DFT results

* ZnTa2O6 (P4_2/mnm, No. 136): PBEsol computed band gap 2.86 eV [lab value: ZnTa2O6 (Pbcn): band gap 4.36 eV]
* Sc2NiAg (P4/mmm, No. 123), (110)-oriented surface, 9.0 Å film: LDA density of states within about 0.2 eV of the Fermi level 0.907 states/eV per atom
* LaScAgGa (F-43m): PBEsol bulk modulus 70 GPa
* In2AlN3 (P6_3mc, No. 186), gallium substitutional on aluminum (Ga_Al), 1 in 8: r2SCAN+SOC substitution energy 1.70 eV
* pyrite-type SiN2, (110)-oriented surface, 9.4 Å film: LDA ionization potential 5.89 eV
* Hf2CoSn (P2_1/m, No. 11), (010)-oriented surface, 7.2 Å film: r²SCAN work function 3.98 eV
* AgZn2AlTe4 (I-42m, No. 121), gallium substitutional on aluminum (Ga_Al), 1 in 4: GW (G₀W₀@r2SCAN) computed widest gap near the Fermi level 1.914 eV, computed gap between filled and empty levels 1.914 eV
* Pd4Si (P4/nbm, No. 125), (100)-oriented surface, 11.0 Å film: optB86b-vdW work function 4.60 eV